- SiO₂(101) (α-cristobalite, 4.9 surface Cl/nm²), reaction MoCl5 → MoCl4(Cl)* + Cl* (in which the surface's Si-Cl bond parts, with what it took from the surface in brackets), 1.63 nm² cell: rev-vdW-DF2//r2SCAN+rVV10 (remark: not checked against measurements) ΔE_r for forming the adsorbed products from the non-interacting reactants -0.35 eV
- clean Mo(110), MoO2Cl2 adsorbed on a full inhibitor layer of butyltrihydroxysilane (bound by Si(nBu)(OH)3 → SiC4H11O3* + ½ H2; 5.2 per nm²), 1.54 nm² cell: r2SCAN+rVV10 (remark: the adsorbed precursor is ionized, so this holds only at about one per cell; the reference layer relaxed to a lower form) minimum interatomic distance between Mo of the adsorbed molecule and H of the inhibitor layer 3.10 Å, vertical distance of the precursor's Mo above the undisturbed layer's highest heavy atom 1.6 Å, net molecular charge in the adsorbed state (Bader partitioning) -0.41 e